{"compound": "InGaZnO₄ in the amorphous phase", "system": "O atom (bonded to 2 In and 1 Zn; 2.81 Å from the defect) at an O vacancy holding one H (charge -1; as H on metal; the missing O was bonded to 1 In, 1 Ga and 1 Zn; nearest metals Zn at 2.0 Å, In at 2.1 Å, Ga at 2.2 Å, Ga at 2.6 Å and Ga at 2.9 Å)", "method": "HSE06 on r²SCAN geometries", "remark": "such values missed their lab check; a learned potential made the glass; it may ionize in a larger cell; metals trap two of the electrons, and in HSE06 such forms are almost never as stable as charge +1", "¹⁷O NMR quadrupolar coupling parameter C_Q [MHz]": 5.69}